Simulation summary

Task: estimate the r2SCAN+rVV10 result for low-density SiO$_{2}$ glass (across 5 models of 108 atoms each) (remark: the glass is a bond-switching model).
Answer: calculated median gap at Γ with tail states 6.31 eV